Computed values

[r²SCAN] LiVFeSi (space group F-43m): bulk modulus = 189 GPa
[HSE] ordered CsI0.5Br0.5 (space group P4/mmm): computed band gap = 4.7 eV
[HSE] Th2CTe2 (space group R-3m): computed band gap = 0.0 eV
[r²SCAN] NbTlF6 (space group R-3): density = 5.27 g/cm³, energy above competing phases = -46 meV/atom, cohesive energy = 4.82 eV/atom
[r²SCAN] CaS2O7 (calcium disulfate) (space group P21): net moment = 0.0 μB/atom
[vdW-DF3-opt2] WO2Br2 (space group Cc): energy of formation = -1.5 eV/atom; vs lab value: WO2Br2 (phase not stated): formation enthalpy = -710.4 kJ/mol (single crystal)
[r²SCAN] Na3Ni4O8(O2) (space group Cm) (remark: the magnetic order is undecided): largest atomic moment = 0.82 μB, magnetisation = 0.14 T, lead of parallel spins over the best other order = 0.0 meV per magnetic atom
[GGA-PBE] CrS2 (space group Pa-3): energy of formation = -0.5 eV/atom